{"formula": "HgSe (mercury selenide)", "sg": "Pnma, No. 62", "xc": "r²SCAN+rVV10", "C11 [GPa]": 27.4, "C12 [GPa]": 11.1, "C13 [GPa]": 18.3, "C22 [GPa]": 65.4, "C23 [GPa]": 29.4, "C33 [GPa]": 36.2}
{"formula": "C14H15N3O", "sg": "P21", "xc": "r²SCAN+rVV10", "C44 [GPa]": 5.3, "C55 [GPa]": 4.8, "C66 [GPa]": 6.8, "C15 [GPa]": -1.2, "C25 [GPa]": -1.0, "C35 [GPa]": 4.7}